DFT results

r²SCAN predicts that Sr₂Ir₂GaSn₃ in Cm has an electrons per atom (filled shells, Sn 5s) of 1.5, a band centre from the Fermi level (filled shells, Sn 5s) of -7.54 eV, an electrons per atom (filled shells, Sn 5p) of 2.9 and a band centre from the Fermi level (filled shells, Sn 5p) of -3.00 eV.